## TiNbSi₄ (C2/m, no. 12), neutral Ti monovacancy, 36-site supercell
r2SCAN results
mean outward NN displacement Δr around the defect: -0.095 Å
displacement d_max of the most displaced host atom: 0.164 Å

## TaAgS₂ (10-10) (P6₃/mmc, no. 194), 14.2 Å thick film
HSE06 results
theoretical bandgap energy: 0.0 eV

## Cs2AgCl (Cmcm), neutral Cs vacancy (7-fold site), 40-atom cell
r2SCAN results
mean outward NN displacement Δr around the defect: 0.070 Å
displacement d_max of the most displaced host atom: 0.176 Å

## Lu₂Cu₂SrPbSe₆ (Amm2, no. 38)
MVS results
orientationally averaged effective hole mass (harmonic average): 0.844 m₀